- lead zinc telluride (PbZnTe2), sheet: HISS calculated largest spacing between adjacent energy levels near the Fermi level 2.105 eV, calculated energy separation between the highest filled and lowest empty states 2.105 eV
- tetragonal ordered GaP0.125As0.875 (space group I-42m), Pb replacing Ga (Pb_Ga) (next to 3 As and 1 P), substitution level 1/16: optB88-vdW (remark: doubtful: it includes the strain energy of another functional's geometry) energy of substitution 1.61 eV